| compound | space group | case | functional | remark | result |
|---|---|---|---|---|---|
| single Ga adatom on monolayer WSe2 | - | - | rev-vdW-DF2 | the same calculation in r2SCAN+rVV10 missed its lab check on metal adatoms | adsorption energy from the free atom (negative if bound) -0.977 eV |
| substitutional H on an O site in amorphous indium tungsten oxide (In/W = 5/1) | - | mean over sites, Fermi level at the conduction band minimum, against ½O2 and ½H2 | HISS | a learned potential made the glass; not checked against measurements; single trapped electrons weren't searched, and may be lower in hybrids | formation energy (charge +1) 3.88 eV |
| hydroxylated (0001) slab of hexagonal La2O3 bearing 10.0 OH per square nanometer of surface | - | reaction OH* + NH3 → NH2* + H2O (surface group's replacement), 1.20 nm² cell | r²SCAN+rVV10 | not checked against measurements | adsorption energy before reaction (negative if bound) -0.61 eV; reaction energy (from the separated reactants to the separated products, at the best site found) 0.91 eV |
| Cu2O | Pn-3m, no. 224 | N-for-O substitution adjacent to a Zn-for-Cu substitution, charge 0, atom: Zn with 1 N at 1.83 Å and 1 O at 1.86 Å, part of the defect | DFT (r2SCAN) | - | Bader charge of Zn (ground state) 0.92 e |
| gaseous MnCp(CO)(CNMe) | - | name: carbonyl(cyclopentadienyl)(methyl isocyanide)manganese | ωB97M-V//ωB97X-D3(BJ) | a ground state's spin is unsure | ground-state spin multiplicity 3 |
| Mn_4 on the (101) surface of α-cristobalite SiO2 bearing 4.9 F atoms per nm² | - | lowest form found, unreacted with the surface | DFT (PBEsol) | the same calculation in r2SCAN+rVV10 missed its lab check; rests on an intact structure that is metastable against reacting with the surface; the flat form isn't level | binding energy per atom against isolated adatoms (positive if bound) 1.44 eV; energy to detach one atom as an isolated adatom 1.87 eV; binding energy per atom against free atoms (positive if bound) 1.49 eV; energy to split into adsorbed clusters of 2 and 2 atoms 2.31 eV |
| dissociation of adsorbed Ni(CH2CHCH2)2 into adsorbed Ni(CH2CHCH2) and CH2CHCH2 on the Ni/Si-terminated NiSi(111) surface bearing 2.6 N(CH3)2 per nm² | - | 1.16 nm² cell | harmonic transition-state theory on optB88-vdW//rev-vdW-DF2 | the same calculation in rev-vdW-DF2 missed its lab check on clean surfaces' barriers; the layer rearranges into a higher form than its reference, and a lower one may exist; no saddle was found on the path; may be too fast, as any rise to the separated fragments isn't counted | log10 of the forward rate constant in s⁻¹ (200 °C) 8.4; log10 of the forward rate constant in s⁻¹ (300 °C) 9.2; log10 of the forward rate constant in s⁻¹ (400 °C) 9.7 |
| m-HfO2 | - | In-for-Hf substitution adjacent to a Nb-for-Hf substitution, net spin 1 μB at charge +1 and 0 μB at charge 0 | hybrid DFT (HSE06) | - | mass-weighted displacement ΔQ between the charge states (+1/0) 3.22 amu^½ Å; largest displacement of an atom between the charge states (+1/0) 0.17 Å |
| interstitial W atom in phosphosilicate glass with P/Si ratio 1/8 | - | charge +1, Fermi level at mid-gap, mean over cells' lowest sites | DD-PBE0 on r²SCAN geometries | not checked against measurements; the glass is a bond-switching model | solution energy (against a free W atom) -2.95 eV |
| a single Ni adatom at an A step (with a square microfacet) of Ir(111) | - | - | r²SCAN+rVV10 | this method missed its lab check on barriers; functionals disagree on its spin | hopping barrier on the upper terrace 0.243 eV; hopping barrier along the step's foot 0.814 eV; barrier for descending the step by a hop, from its upper edge 0.397 eV; Ehrlich-Schwoebel barrier by a hop (descent saddle less terrace saddle) 0.123 eV; barrier for descending the step by exchange, from its upper edge 0.934 eV; Ehrlich-Schwoebel barrier by exchange (descent saddle less terrace saddle) 0.660 eV |
| Zn diffusion along the Σ7 (321)[-111] symmetric tilt grain boundary in fcc Rh | - | - | DFT (r2SCAN) | this method missed its lab check; may depend on the cell's width | activation energy in the easiest direction minus the bulk's -1.65 eV; activation energy in the easiest direction minus the bulk's, plus the segregation energy -1.78 eV |
| ScAl7N8 | Cm, no. 8 | Ce-for-Sc substitution, an ordered alloy | DFT (r2SCAN) | - | Bader charge of the Ce atom (defect charge +1) 2.03 e; Bader charge of the Ce atom (defect charge 0) 1.76 e; Bader charge of the Ce atom (defect charge -1) 1.45 e |
| gaseous Co(CO)2(NO)(PH3) | - | name: dicarbonyl(nitrosyl)(phosphine)cobalt | G0W0@ωB97X-D3(BJ)//ωB97X-D3(BJ) | not checked against measurements; spin-contaminated | binding energy of occupied level 1 (counted from the highest, with levels of like energy grouped) 7.9 eV; binding energy of occupied level 2 (counted from the highest, with levels of like energy grouped) 8.1 eV; binding energy of occupied level 3 (counted from the highest, with levels of like energy grouped) 8.5 eV; binding energy of occupied level 4 (counted from the highest, with levels of like energy grouped) 8.6 eV; binding energy of occupied level 5 (counted from the highest, with levels of like energy grouped) 8.7 eV; binding energy of occupied level 6 (counted from the highest, with levels of like energy grouped) 9.5 eV |
| H-terminated Ge(110) (one H per surface Ge atom) | - | etch step (*Ge)(*GeH)2GeF + HF(g) + HF(g) → (*GeH)2GeF2 + *GeH + HF(g) (HF breaking the Ge-Ge back bond, with a second HF as the proton's relay), 1.36 nm² cell | r²SCAN+rVV10 | - | zero-point correction to the co-adsorption energy of both molecules before reaction 0.14 eV; zero-point correction to the reaction energy (from the separated reactants to the separated products) 0.00 eV |
| a-In-Ga-O (cation ratio In:Ga = 1:5) | - | O atom (neighbours Ga at 1.81 Å (which has 4 O), Ga at 1.84 Å (4 O), Ga at 2.04 Å (3 O); 2.94 Å from the defect) at an O vacancy (charge 0; the missing O was bonded to 4 Ga; nearest metals Ga at 1.5 Å, Ga at 2.0 Å, Ga at 2.3 Å, Ga at 2.4 Å and Ga at 3.3 Å) | DFT (r2SCAN) | not checked against measurements; a learned potential made the glass; with the core hole its sign may differ | initial-state O 1s binding-energy shift (relative to its element's mean in the defect-free film) 0.22 eV; initial-state O 1s binding-energy shift (relative to the same atom without the defect) -0.56 eV |
| 4H-SiC | - | Mg-for-Si substitution adjacent to the Si vacancy, on the hexagonal site of Si and the quasi-cubic site of Si, net spin 2 μB at charge -2 and 3 μB at charge -3 | DD-r²SCAN + one-dimensional multiphonon theory with HSE06 coupling | the same atoms are lower as another defect; the spin is unsure; may be a broken-symmetry spin state; the pair isn't bound at some charges; other routes probably dominate; such values missed their lab check badly, and real capture can be far faster | direct multiphonon capture cross-section at 300 K (electron capture at charge -2) 1.1e-24 cm² |
| SiHCl2–Cl bond-breaking step SiHCl3* → SiHCl2* + Cl* on Si-terminated TaSi2(10-12) with 7.9 CH3O nm⁻² preadsorbed | - | 1.53 nm² cell | r²SCAN+rVV10//rev-vdW-DF2 | the same calculation in rev-vdW-DF2 missed its lab check on clean surfaces' barriers; the surface itself rearranges; the layer rearranges into a lower form than its reference; an adsorbed state may be short-lived; the layer has a lower arrangement that the search missed; counts from the reactant's rearranged layer; the top may be too high, as its layer is in a higher form than the reactant's; the search may have missed a lower arrangement of the layer; may include a further rebuilding of the surface; the barrier may be too low, as DFT didn't follow the whole path | activation barrier from the adsorbed reactant 1.07 eV |
| MgO | Fm-3m | Sc on Mg's site next to interstitial H, in its lowest form at each charge | hybrid DFT (HSE06) | not checked against measurements | change in formation energy at a hydrostatic volume change of -1.5% (charge 0) 179 meV; change in formation energy at a hydrostatic volume change of +1.5% (charge 0) -173 meV; change in formation energy at -2% biaxial strain in the (001) plane in the most favourable orientation (charge 0) 298 meV; change in formation energy at +2% biaxial strain in the (001) plane in the most favourable orientation (charge 0) -337 meV; change in formation energy at -1% strain under uniaxial stress along [110] in the most favourable orientation (charge 0) 74 meV; change in formation energy at +1% strain under uniaxial stress along [110] in the most favourable orientation (charge 0) -79 meV |
| Hf0.5Zr0.5O2:Ca,Ta (6.25 and 12.5 cat%, respectively) in the monoclinic P21/c phase | - | stress-free, one quasi-random Hf13Zr13Ta4Ca2O64 cell | hybrid DFT (HSE06) | - | mean static permittivity (at fixed strain) 18.9; lowest principal static permittivity (at fixed strain) 15.6; middle principal static permittivity (at fixed strain) 19.7; highest principal static permittivity (at fixed strain) 21.5 |
| CH3-functionalized Si(111) surface with one group bonded to each top-layer Si | - | band of the antisymmetric deformation of CH3 bonded to Si (18 modes per cell), 1.2 nm² cell | r²SCAN+rVV10 | not checked against measurements | infrared intensity (per cell, field normal to the surface) 0.0 km/mol |
| Nb(110) with a terrace F density of 7.3 per nm² | - | etch step *NbOF + *F → NbOF2(g) (the Nb is an adatom, and takes F from the terrace), 1.23 nm² cell | r²SCAN+rVV10 | a structure isn't fully relaxed; its electronic state is in doubt | Bader charge of the reacting Nb atom at the transition state 1.44 e |
| polar Pca2₁ phase of HfO2 with 6.25 cat.% Y and 6.25 cat.% Ta | - | (001) film at +2% biaxial strain, one quasi-random Hf28Y2Ta2O64 cell, uniform polarization reversal through the tetragonal structure | DFT (r2SCAN) | not checked against measurements; the tetragonal structure is no minimum here, so the path may pass by others | energy of the reversed state relative to the start, with the dopants left in place -3.7 meV per formula unit; spontaneous polarization (half the charge switched along c) 42.4 μC/cm² |
| bare Mo(110) | - | band of the C-H stretch of CH bonded to two C and Mo (one mode per cell) at the reacting site before the step C5H5* → C5H4* + H* (earlier: Cp is adsorbed alone), 1.1 nm² cell | DFT (PBEsol) | - | mean length of the stretching bonds 1.091 Å |
| (0001)-oriented β-Si3N4 covered by NH2 and NH species at respective areal densities of 6.0 and 6.0 per nm² | - | etch step (*N)2(*NH)Ge(NH2) + HCl(g) → (*N)2(*NH)GeCl + NH3(g) (HCl replacing NH2; Ge in place of the reacting Si atom), 1.50 nm² cell | HSE06-D3(BJ)//r²SCAN+rVV10 with a CCSD(T) cluster correction | not checked against measurements; a proton is already shared or passed in the adsorbed state | adsorption energy before reaction (negative if bound) -0.90 eV |
| SiHCl3 adsorbed on GaN(0001), with OH on three in four of the top Ga atoms and H2O on the rest | - | coverage 0.95 per nm², intact | rev-vdW-DF2//r²SCAN+rVV10 | not checked against measurements; the slab has an unscreened polarization field; the surface is metastable, as it has a lower form; at best metastable, as a reacted form is lower in r2SCAN+rVV10 | adsorption energy (negative if bound) -0.34 eV |
| amorphous In-Ga-Zn oxide (In:Ga:Zn = 1:4:1) | - | O atom (of a hydroxyl; neighbours Ga at 2.08 Å (which has 6 O), In at 2.11 Å (5 O), In at 2.46 Å (5 O); H at 0.969 Å; 0.97 Å from the defect) at interstitial H (charge -1; as a hydroxyl; nearest metals In at 2.4 Å, Ga at 2.5 Å, Ga at 2.7 Å, In at 2.8 Å and In at 2.8 Å) | LAK on r²SCAN geometries | such values missed their lab check; a learned potential made the glass; metals trap two of the electrons, and in HSE06 such forms are almost never as stable as charge +1; includes a lasting rearrangement of the glass | quadrupole coupling C_Q of ¹⁷O -7.19 MHz; field-gradient asymmetry η 0.56 |
| gas-phase dissociative ionization e⁻ + Mg(EtCp)(NH2) → Mg(NH2) + EtCp⁺ + 2 e⁻ | - | - | ωB97M-V//ωB97X-D3(BJ) | not checked against measurements; a ground state's spin is unsure | thermochemical threshold energy at 0 K 11.48 eV |
| AlN | - | Cr-for-Al substitution, charge 0, spin 3/2, about Cs symmetry, nucleus: Cr with 4 N at 1.95 to 1.98 Å, part of the defect and with the most spin | DD-PBE0 on HSE06 geometries | not checked against measurements | quadrupole coupling eQVzz/h of ⁵³Cr -28.3 MHz |
| amorphous In-Ga-Zn oxide (In:Ga:Zn = 1:2:1) | - | mean spectrum of 8 random O atoms, defect-free, quenched sample 5, 1 eV broadening, energy scale calibrated to ZnO's measured peak | LAK with a full core hole on r²SCAN geometries | such values missed their lab check; a learned potential made the glass | onset of the O K-edge absorption (where the cross-section reaches 0.25 Mb) 532.24 eV; centroid of the O K-edge absorption (over 528 to 548 eV) 538.69 eV; peak energy of the O K-edge absorption (the only peak) 534.5 eV |
| conversion of adsorbed SiH4 to adsorbed SiH3 plus adsorbed hydrogen on Ru(0001) covered beforehand by 1.3 hfac per nm² | - | 1.59 nm² cell, hfac: hexafluoroacetylacetonate | RPBE//rev-vdW-DF2 | no saddle, as the path falls straight to the products; a reactant or product has no intact minimum | energy of the proposed path's top above the separately adsorbed products 0.19 eV; energy of the proposed path's top relative to the gas-phase reactant -2.20 eV |
| wurtzite ZnO(10-10) face after fluorination to 11.9 F atoms per nm² | - | Cl atom (in Cl4Ta; bonded to Ta, and to Zn of the surface; one of 2 alike) of reacted TaCl5 (split into Cl4Ta (on F, O and Zn) and Cl (on Zn)), coverage 0.75 per nm² | PBEsol ΔSCF on r²SCAN+rVV10 geometries | not checked against measurements; the surface is metastable, as it has a lower form; other products may be lower | core-level Cl 2p3/2 binding-energy shift (relative to Cl bonded to Ta in gaseous TaCl5, a mean over 5 such atoms) -0.04 eV |
| reaction Co(tmeda)Cl2* → Co(tmeda)Cl* + Cl* on Si-terminated CoSi2(111) precovered with 6.1 I per nm² | - | 1.49 nm² cell, tmeda: tetramethylethylenediamine | rev-vdW-DF2 | this method missed its lab check on clean surfaces' barriers; the layer rearranges into a higher form than its reference, and a lower one may exist; the search may have missed a lower arrangement of the layer; any barrier to entering the layer is left out; no saddle, and the path may rise further | energy of the proposed path's top relative to the gas-phase reactant 0.23 eV |